Simulation summary

Crystal  Symmetry  Case  Method  Remark  Result
PdAu4Al(010)  #38  8.0 Å film  LDA  -  mean density of states in a window of roughly ±0.2 eV centred on E_F 0.421 states/eV per atom
ScZnVO4  #74  neutral Sc-on-Zn antisite, 28-atom cell  AM05  -  mean density of states in a window of roughly ±0.4 eV centred on E_F 0.300 states/eV per atom; spin polarisation in the vicinity of the Fermi level 88.40 %; total spin moment per cell 8.976 μB; maximum site-projected spin moment 1.925 μB
AlTiTaO6  P42nm  (100) surface, 4.6 Å film  PBEsol  -  conduction band minimum below the vacuum level 4.7 eV
Pb3S2Se(010)  #11  4.2 Å film  WC  -  calculated energy gap 1.6 eV
K2Li2ThS4(010)  #12  4.1 Å film  HSE06  -  surface energy γ 0.4 J/m²
CsKNa2Te2(10-10)  #164  9.3 Å film  PBEsol  -  conduction band minimum below the vacuum level 2.6 eV
CaTiGe2O7  #5  P at the O position (site 2 of 4), 1 in 21  DD-r2SCANH  -  calculated widest band gap in the vicinity of the Fermi level 3.265 eV; calculated E_LUMO − E_HOMO 3.265 eV; total spin moment per cell 1 μB; maximum site-projected spin moment 0.403 μB
Ti2TaMn(110)  #123  12.6 Å film  PBEsol  -  mean density of states in a window of roughly ±0.2 eV centred on E_F 1.024 states/eV per atom
In4N3P  P3m1  neutral N vacancy (site 3 of 3), 32-atom cell  PBEsol  -  mean density of states in a window of roughly ±0.4 eV centred on E_F 0.152 states/eV per atom
CaRu2SO5  #8  -  SOGGA  doubtful: it includes the strain energy of another functional's geometry  formation enthalpy -1.3 eV per atom
CuAl5  P4/mmm  (101) surface, 5.4 Å film  PBEsol  -  workfunction 4.2 eV
Hf3Ti2In3  #193  -  HSE06  doubtful: it includes the strain energy of another functional's geometry  formation enthalpy -0.2 eV per atom
Mo4Ni3  #191  Cu at the Ni position, 8.33% Cu  r2SCAN  -  mean density of states in a window of roughly ±0.4 eV centred on E_F 1.067 states/eV per atom
Ca5Mg(11-20)  #187  5.7 Å film  HSE06  -  calculated energy gap 0.0 eV
Sc2NiAg(110)  #123  4.5 Å film  PET-OMat-S (machine-learned potential)  -  surface energy γ 1.0 J/m²
NiPS(100)  #29  10.9 Å film  BEEF-vdW  -  mean density of states in a window of roughly ±0.2 eV centred on E_F 0.478 states/eV per atom
Mn3FeS6  #148  Ni at the Mn position (site 1 of 2), 1 in 9  BEEF-vdW  -  mean density of states in a window of roughly ±0.4 eV centred on E_F 0.690 states/eV per atom; spin polarisation in the vicinity of the Fermi level -33.18 %; total spin moment per cell 25.84 μB; maximum site-projected spin moment 2.773 μB
ZrBr2I2  #15  neutral native Br interstitial, 30-atom cell  LDA  -  calculated widest band gap in the vicinity of the Fermi level 1.225 eV; calculated E_LUMO − E_HOMO 0.253 eV
SrCaTi2O6  I-42m  (100) surface, 8.1 Å film  r2SCAN  -  conduction band minimum below the vacuum level 3.6 eV
BaAuGe2(100)  #63  11.8 Å film  TM  -  workfunction 3.4 eV
Ir4Ni5(110)  #139  16.5 Å film  HSE06  -  mean density of states in a window of roughly ±0.2 eV centred on E_F 0.949 states/eV per atom
WRh8  #139  -  MACE-MPA-0 (machine-learned potential)  -  volume per atom 14 Å³/atom
Mg3V2O8  Cmce  Te substituting for Mg (site 2 of 2), 1 in 6  PBEsol+DMFT  -  maximum dynamically screened moment of a d shell in the paramagnetic state 0.967 μB; largest instantaneous d-electron local moment 1.607 μB
V3Pt4Ni  #47  neutral vacant Pt site (next to 4 Ni, 4 Pt and 4 V), 32-atom cell  HSE06  -  mean density of states in a window of roughly ±0.4 eV centred on E_F 0.651 states/eV per atom